amorphous SiO₂ surface with 4.1 OH groups per nm², band of the rock of SiH3 bonded to O (2 modes per cell) at the reacting site before the step O-H* + O-SiH3* → (O)2SiH2* + H2 (earlier: SiH3(NiPr2) binds at O-H and loses NiPr2 as HNiPr2), cell covering 1.5 square nanometres by rev-vdW-DF2 (remark: not checked against measurements; one small patch, and a learned potential made the glass; less sure, as it couples to atoms that were held) -> infrared band strength per cell for out-of-plane polarisation 38 km/mol
(2×1)-reconstructed Si(100) surface with each dimer atom capped by a single H, band of the antisymmetric C-H stretch of CH3 bonded to N (the higher in wavenumber of 2 such; one mode per cell) at the reacting site after the step Si-H* + Hf(NEtMe)4 → Si-Hf(NEtMe)3* + HNEtMe, cell covering 1.2 square nanometres by rev-vdW-DF2 (remark: not checked against measurements; the product may have lower forms) -> infrared band strength per cell for out-of-plane polarisation 0.3 km/mol
NH₂/NH-terminated β-Si₃N₄(0001) (6.0 NH₂ nm⁻², 6.0 NH nm⁻²), band of the bend of CH bonded to two C and Hf (mixed with the C-C stretch of CH bonded to two C and Hf; the highest in wavenumber of 5 such; 2 modes per cell) at the reacting site after the step N-H* + HfCp(NMe2)3 → N-Hf(C5H5)(NMe2)2* + HNMe2, cell covering 1.5 square nanometres by DFT-PBEsol (remark: not checked against measurements; the product may have lower forms; rough, from few k-points) -> integrated IR absorption intensity per cell, summed over both in-plane polarisations 5.4 km/mol
hydroxylated α-Al2O3(1-102), with 4.1 terminal OH and 4.1 bridging OH per nm², band of the bend of OH bonded to Al (5 modes per cell), 1.2 nm² cell by rev-vdW-DF2 (remark: not checked against measurements) -> infrared band strength per cell for out-of-plane polarisation 82 km/mol